DFT results

(100)-oriented Ga2Co5Fe surface (No. 123), slab: large by BEEF-vdW, on RPBE's structures -> adsorption energy of O by BEEF-vdW -0.36 eV
(100)-oriented NiSr2Si surface (No. 63), slab: large by BEEF-vdW, on RPBE's structures -> adsorption energy of O by BEEF-vdW -1.79 eV
(010)-oriented PbHf3N surface (No. 63) by BEEF-vdW, on RPBE's structures -> adsorption energy of O by BEEF-vdW -3.37 eV
(201)-oriented Ni5Mn2Ge surface (No. 55) by BEEF-vdW, on RPBE's structures -> adsorption energy of O by BEEF-vdW 1.61 eV
(010)-oriented Ta2HfC3 surface (No. 71), slab: large by BEEF-vdW, on RPBE's structures -> adsorption energy of O by BEEF-vdW -0.19 eV
(110)-oriented Ga4Mn surface (No. 229) by BEEF-vdW, on RPBE's structures -> adsorption energy of O by BEEF-vdW -0.44 eV
(104)-oriented Al4CoFe3 surface (No. 123) by BEEF-vdW, on RPBE's structures -> adsorption energy of O by BEEF-vdW -1.41 eV
(0001)-oriented C14 Os2Pr surface by BEEF-vdW, on RPBE's structures -> adsorption energy of O by BEEF-vdW -1.60 eV, adsorption energy of N by BEEF-vdW -1.14 eV, adsorption energy of N less that of O by BEEF-vdW 0.46 eV
(111)-oriented L12 AlFe3 surface (No. 221) by BEEF-vdW, on RPBE's structures -> adsorption energy of O by BEEF-vdW -0.54 eV
(0001)-oriented Co3MnGe2 surface (No. 164) by BEEF-vdW, on RPBE's structures -> adsorption energy of O by BEEF-vdW 0.75 eV